First-principles data

compound  symmetry  case  theory  remark  result
rubidium antimonide RbSb  No. 19  (100) slab, 10.8 Å film  r2SCAN+rVV10  -  electron affinity 3.0 eV
Sc-Zr-Zn compound ScZr2Zn6  No. 191  (10-10) slab, 12.8 Å film  vdW-DF2  -  density of states N(E) averaged over approximately E_F ± 0.2 eV 1.044 states/eV per atom
Ti3Pt  Pm-3n  Nb substituting for Ti, 1 in 24  PBEsol  -  energy of substitution 0.1 eV
Zr2NbPt9  P4/mmm  neutral Nb-on-Pt antisite (site 2 of 4), 24-atom cell  HISS  -  density of states N(E) averaged over approximately E_F ± 0.4 eV 0.340 states/eV per atom
Ag-Ga-Al compound Ag3GaAl2  No. 59  (010) slab, 8.7 Å film  HSE06  doubtful: it includes the strain energy of another functional's geometry  E_surf 0.9 J/m²
Ga2SeSTe  No. 9  -  PET-MAD-S 1.6 (machine-learned potential)  -  atomic volume 27 Å3/atom
Ti-Mo compound TiMo3  No. 65  neutral titanium vacancy (V_Ti), 36-atom cell  r2SCAN  -  density of states N(E) averaged over approximately E_F ± 0.4 eV 0.788 states/eV per atom
niobium silicide Nb3Si2  No. 127  gallium at the niobium position (Ga_Nb) (4-fold site), 1 in 18  rev-vdW-DF2  doubtful: it includes the strain energy of another functional's geometry  energy of substitution 1.1 eV
β-CuI  No. 164  2D sheet, 1 layer  SCAN  -  orientationally averaged effective hole mass (harmonic average) 0.582 m₀
HfAgAu3  Amm2  -  r2SCAN  -  average nearest-neighbor distance around Ag (CN = 10) 2.898 Å
AuAg4In  P3m1  (11-20) surface, 8.9 Å film  PBEsol  -  vacuum work function 4.3 eV
ordered Zr3Se0.5S1.5  No. 38  -  r2SCAN+rVV10  -  theoretical E_gap 0.0 eV